Simulation summary

Compound  Symmetry  Case  Functional  Result  expt.
trigonal Se2 V1  P-3m1, no. 164  nanosheet, number of layers: 4  PBE+D3(BJ)  electronic density of states near the Fermi level (within about 0.2 eV) 0.624 states/eV per atom; spin polarisation near the Fermi level -3.13 %; maximum site-projected spin moment 0.492 μB  -
rhombohedral O2 Sr1 Zr1  R3m, no. 160  -  PBEsol  elastic stiffness coefficient c33 100.0 GPa; elastic stiffness coefficient c44 30.83 GPa; Poisson's ratio (Hill) 0.299; longitudinal sound velocity vl (polycrystalline) 5.124 km/s; polycrystalline transverse sound velocity 2.745 km/s; Debye temperature derived from elastic moduli 343.6 K  -
rutile GeO2  P42/mnm  (100) surface, 9.0 Å film  SevenNet-l3i5 (machine-learned potential)  specific surface energy 0.79 J/m^2  -
tetragonal ordered In0.75Ga0.25Te  I-42m, no. 121  (100) surface plane, 12.3 Å thick layer  LDA  ionization potential 4.83 eV  -
tetragonal As4 Be2 Ge1 Si1  I-4, no. 82  Ga on the Si site, 1 out of 5  PBE  substitution energy 0.14 eV  -
monoclinic N2 P2 Sn3  P21/m, no. 11  -  PBEsol  electronic density of states near the Fermi level (within about 0.4 eV) 0.070 states/eV per atom  -
triclinic Ge2 Mg1 N8 Si2 Zn3  P1, no. 1  -  LDA  average electron effective mass 0.30 mₑ  -
tetragonal Al1 As1 Ge1 Se1  P4/mmm, no. 123  -  PBE  atomic volume 20.3 A^3/atom  -
tetragonal Ba2 O6 Ti1 Zr1  P4/mmm, no. 123  -  PBE  atomic volume 14.1 A^3/atom  -
rock-salt LaAs  -  (110) surface plane, 6.6 Å thick layer  PET-OMAD-S (machine-learned potential)  specific surface energy 0.97 J/m^2  -
trigonal F6 K2 Rh1  P-3m1, no. 164  neutral H at an interstitial site, cell size N_atoms = 27  HSE06  total spin moment ms of the cell 2 μB; maximum site-projected spin moment 0.624 μB  -
triclinic Cs1 I3 Sr1  P1, no. 1  -  PBE  ΔHf -1.78 eV atom⁻¹  -
WVS4  P-6m2  neutral S vacancy (next to 3 W), 24-atom cell  PBE+D3(BJ)  mean radial shift ⟨Δr⟩ of the defect's first neighbours (negative if inward) -0.036 Å; maximum host-atom displacement 0.047 Å  -
rutile VO2  -  (100) surface plane, 11.3 Å thick layer  RPBE  work function φ 5.49 eV  VO2 (P21/c): work function 4.81 eV
cubic ordered Si0.5Sn0.5  F-43m, no. 216  (110) surface plane, 10.6-Å-thick slab passivated with hydrogen  PBEsol  E_surf with the bulk solid and H2 molecules as reference states 0.317 J/m^2  -
S2 Ta1  -  In on the Ta site in a sheet, x_In = 25%  PBE  electronic density of states near the Fermi level (within about 0.4 eV) 0.384 states/eV per atom  -